First-principles data

We ran PET-OMat-S (machine-learned potential) on NaCl-type CaSe (+0.5% uniaxial strain along [111]) and found that its strain energy per atom is 0.139 meV per atom and its tension-positive uniaxial stress is 0.341 GPa.

When ordered Cd$_{0.75}$Hg$_{0.25}$Te (R3m) (+0.75% uniaxial strain along [1-100]) is calculated with r2SCAN, the strain energy per atom is 0.244 meV per atom and the tension-positive uniaxial stress is 0.298 GPa.

We ran Tersoff (force field) on hexagonal GaN (+4.5% shear strain between [11-20] and [1-100]) and found that its strain energy per atom is 6.714 meV per atom and its σ$_{shear}$ is 4.239 GPa.

When CaSn$_{2}$S$_{3}$ (I4/mmm) (+1.5% uniaxial strain along [100]) is calculated with r2SCAN, the strain energy per atom is 1.177 meV per atom and the tension-positive uniaxial stress is 1.150 GPa.

We ran PET-OMat-S (machine-learned potential) on ordered CdS$_{0.25}$Se$_{0.75}$ (Pm) (-0.8% biaxial strain in the (001) plane) and found that its strain energy per atom is 0.752 meV per atom and its average of the two in-plane principal stresses (tension taken as positive) is -0.535 GPa.

We ran GFN1-xTB (tight binding) on rock-salt TiN (Fm$\bar{3}$m) (+1% biaxial strain in the (111) plane) and found that its strain energy per atom is 2.567 meV per atom and its average of the two in-plane principal stresses (tension taken as positive) is 3.776 GPa.

When NbAsP (C2/m) (+2.4% shear strain between [001] and [010]) is calculated with HSE06, the strain energy per atom is 3.573 meV per atom and the σ$_{shear}$ is 2.829 GPa.

When CdSiF$_{6}$ (R$\bar{3}$) (+1% biaxial strain in the (10-10) plane) is calculated with PBEsol, the strain energy per atom is 0.489 meV per atom and the average of the two in-plane principal stresses (tension taken as positive) is 0.613 GPa.

We ran HSE06 on CsKIn2Pb2 (P4mm) (+3.38% shear strain between [100] and [001]) and found that its strain energy per atom is 0.535 meV per atom and its σ$_{shear}$ is 0.164 GPa.

When CsSnGaF$_{6}$ (P1) (-1.2% uniaxial strain along [001]) is calculated with SG4, the strain energy per atom is 0.364 meV per atom and the tension-positive uniaxial stress is -0.166 GPa.

We ran rigid-ion Morse (force field) on cuprite Cu$_{2}$O (+3% biaxial strain in the (111) plane, other dimensions held) and found that its strain energy per atom is 15.66 meV per atom and its average of the two in-plane principal stresses (tension taken as positive) is 5.968 GPa.

When wurtzite-derived ZnSiN$_{2}$ (+0.5% biaxial strain in the (001) plane) is calculated with r2SCAN+D3(BJ), the strain energy per atom is 0.769 meV per atom and the average of the two in-plane principal stresses (tension taken as positive) is 2.405 GPa.

We ran MACE-MPA-0 (machine-learned potential) on TaRhCo (P6$_{3}$/mmc) (+3% biaxial strain in the (0001) plane, other dimensions held) and found that its strain energy per atom is 46.92 meV per atom and its average of the two in-plane principal stresses (tension taken as positive) is 16.31 GPa.

When AlSiCN (P3m1) (+2.4% biaxial strain in the (0001) plane) is calculated with vdW-DF-cx, the strain energy per atom is 18.50 meV per atom and the average of the two in-plane principal stresses (tension taken as positive) is 11.15 GPa.

We ran LDA on Zn$_{3}$WN$_{4}$ (I$\bar{4}$2m) (-3% biaxial strain in the (100) plane, other dimensions held) and found that its strain energy per atom is 27.00 meV per atom and its average of the two in-plane principal stresses (tension taken as positive) is -13.09 GPa.

When ZnCd4SSe4 (Imm2) (+1.5% shear strain between [100] and [010]) is calculated with PBEsol, the strain energy per atom is 0.194 meV per atom and the σ$_{shear}$ is 0.159 GPa.